First-principles data

Ta2Nb3C4 [#12] | DFT-r2SCAN | bulk modulus 262 GPa